Computed values

| Crystal | System | Method | Remark | Quadrupole coupling eQVzz/h of ²⁷Al [MHz] | Net spin on the atom (in its Voronoi cell) [electrons] |
|---|---|---|---|---|---|
| AlN | calcium replacing aluminum complexed with magnesium replacing aluminum, charge 0, spin 1, about Cs symmetry, nucleus: Al with 4 N at 1.86 to 1.94 Å, 1.94 Å from the atom with the most spin | r²SCAN on HSE06 geometries | the ground state is unsure | 8.22 | -0.002 |
| θ-Al<sub>2</sub>O<sub>3</sub> | magnesium replacing aluminum complexed with an oxygen vacancy, charge 0, spin 1/2, on the O site with 3 Al at a mean 1.83 Å and the Al site with 6 O at a mean 1.93 Å, about C1 symmetry, nucleus: Al with 3 O at 1.74 to 1.78 Å, with the most spin | PBEsol on HSE06 geometries | this charge is never the stable one | 8.88 | 0.429 |